Computed values

With rev-vdW-DF2, we obtain for the elementary step Mo(CH₂CHCH₂)₄* → Mo(CH₂CHCH₂)₃* + CH₂CHCH₂* over Mo(110) in the presence of 9.1 preadsorbed NH species per nm² (1.75 nm² cell) (remark: this method missed its lab check on clean surfaces' barriers; the layer has a lower arrangement that the search missed; any barrier to entering the layer is left out) a transition-state energy referenced to the vapor-phase reactant of -0.78 eV. Calculations on the reaction Ru(C6H6)(tmm)* → Ru(cyclo[CCHCHCHCHCH])(tmm)* + H* on Ru(0001) precovered with 7.5 CO per nm² (1.59 nm² cell, tmm: trimethylenemethane) with RPBE//rev-vdW-DF2 (remark: any barrier to entering the layer is left out) yield a transition-state energy referenced to the vapor-phase reactant of 1.95 eV. Calculations on the reaction Ir(acac)3* → Ir(CH3C(O)CC(CH3)O)(acac)2* + H* on Ir(211) precovered with 5.5 CH3 per nm² (1.82 nm² cell, acac: acetylacetonate) with rev-vdW-DF2 (remark: this method missed its lab check on clean surfaces' barriers; any barrier to entering the layer is left out) yield a transition-state energy referenced to the vapor-phase reactant of -0.11 eV. With optB88-vdW//rev-vdW-DF2, we obtain for chd* → cyclo[CH₂CHCHCHCHCH]* + H* on Rh(111) at a CO precoverage of 7.9 nm⁻² (1.01 nm² cell, chd: 1,3-cyclohexadiene) (remark: the same calculation in rev-vdW-DF2 missed its lab check on clean surfaces' barriers; any barrier to entering the layer is left out) a transition-state energy referenced to the vapor-phase reactant of -1.40 eV.